First-principles data

scalar-relativistic r2SCAN gives a pair of neutral Co and Os atoms in vacuum (lowest electronic state identified) a highest occupied orbital energy (0.35 Å apart) of -6.01 eV, a highest occupied orbital energy (0.4 Å apart) of -4.40 eV, a highest occupied orbital energy (0.45 Å apart) of -4.90 eV, a highest occupied orbital energy (0.5 Å apart) of -4.73 eV, a highest occupied orbital energy (0.6 Å apart) of -4.47 eV and a highest occupied orbital energy (0.7 Å apart) of -4.99 eV.

r2SCAN-D4/SMD//B3LYP-D4 with 12 explicit outer waters gives the formation of neutral [Cu(H3SiO4)(OH)(H2O)3] plus H2O and H⁺ from the [Cu(H3SiO4)(H2O)5]⁺ cation in water (ligand, in any protonation state: silicate) (remark: the same calculation in ωB97M-V/SMD missed its lab check; the method's mean absolute error on like measurements is 2.6 log units) a pKa at 25 °C of 4.6.

scalar-relativistic r2SCAN gives an isolated pair of neutral Mg and Al atoms (lowest electronic state found) a highest occupied orbital energy (0.8 Å apart) of -4.99 eV, a highest occupied orbital energy (0.9 Å apart) of -5.04 eV, a highest occupied orbital energy (1 Å apart) of -5.04 eV, a highest occupied orbital energy (1.1 Å apart) of -5.02 eV, a highest occupied orbital energy (1.2 Å apart) of -4.99 eV and a highest occupied orbital energy (1.3 Å apart) of -4.99 eV.

HSE06 on r2SCAN+rVV10 geometries gives wurtzite GaN with Zr on 6.25% of the cation sites and compensating vacancies on 2.08% of the cation sites (stress-free, one quasi-random Ga44Zr3N48 cell) (remark: this method missed its lab check) a theoretical band gap (counting any defect levels) of 2.26 eV.

B3LYP-D4/C-PCM predicts that the fourth transition state in the aqueous cleavage of the Si-N bond of Si(NH2)2(OH)-NHSiH3 (a cluster model of silicon nitride) by water (helped by H2SO4) (3 further explicit waters, etchant at 1 mol/L, its parts already together, associative path; at this point: H transfer) has a Si-N distance (bond to the leaving group) of 1.951 Å and a magnitude of the imaginary frequency of 766 cm-1.

HSE06 predicts that interstitial O2 in amorphous Ga-Zn-O (Ga:Zn = 1:5) (at a site next to a void, relaxing in charge state 0 to triplet O2 with one O–Zn bond of 2.49 Å and the other O not bonded to any metal) (remark: a learned potential made the glass; not checked against measurements, and a related check on crystals missed; one site in one model) has a transition level below conduction band (0/-2) of 0.51 eV, a transition level below conduction band (0/-1) of 0.55 eV and a transition level below conduction band (-1/-2) of 0.47 eV.

HSE06 predicts that C_S in free-standing monolayer 2H-WS2 under 2% biaxial tensile strain (remark: a lower bound, as the guest's own compounds aren't counted; not checked against measurements) has a formation energy when neutral (W-rich, with C from graphite) of 2.59 eV and a formation energy when neutral (S-rich, with C from graphite) of 3.94 eV.

r2SCAN on HSE06 geometries gives an oxygen–silicon divacancy in hafnium(IV) silicate (space group I4_1/amd, No. 141) (charge -1, spin 1/2, about C1 symmetry, nucleus: O with 2 Hf at 1.92 to 1.99 Å, 2.58 Å from the atom with the most spin) (remark: this charge is never the stable one) a quadrupole coupling eQVzz/h of ¹⁷O of 1.75 MHz and a net spin on the atom (in its Voronoi cell) of 0.030 electrons.